When Cu2RbH3 (space group Cmcm) is calculated with r²SCAN, the distance between the nearest copper and hydrogen atoms is 1.67 angstrom and the distance between the nearest rubidium and hydrogen atoms is 3.17 angstrom.
When BeRuTa (space group P-62m) is calculated with r²SCAN, the distance between the nearest ruthenium and beryllium atoms is 2.29 angstrom and the distance between the nearest tantalum and beryllium atoms is 2.53 angstrom.
We ran r²SCAN on MgPtAs (space group F-43m) and found that its distance between the nearest magnesium and platinum atoms is 2.62 angstrom and its distance between the nearest platinum and arsenic atoms is 2.62 angstrom.
When Ni3InSnS2 (space group R-3m) is calculated with r²SCAN, the distance between the nearest nickel and sulfur atoms is 2.15 angstrom, the distance between the nearest nickel and tin atoms is 2.71 angstrom and the distance between the nearest nickel and indium atoms is 2.73 angstrom.